DFT results

Sc₂Se₃ (scandium sesquiselenide) [Fddd]; a fit to the RPA's screening (on r2SCAN's bands); screening parameter μ: 1.24 Å⁻¹
Ba₆SbP₃ [I4̄2d]; a fit to the RPA's screening (on r2SCAN's bands); screening parameter μ: 1.13 Å⁻¹
Ga₂GeSe [I4̄2d]; a fit to the RPA's screening (on r2SCAN's bands); screening parameter μ: 1.18 Å⁻¹
zircon-type ScVO4 [I41/amd]; a fit to the RPA's screening (on r2SCAN's bands); screening parameter μ: 1.42 Å⁻¹
B-type scandium sesquioxide; a fit to the RPA's screening (on r2SCAN's bands); screening parameter μ: 1.47 Å⁻¹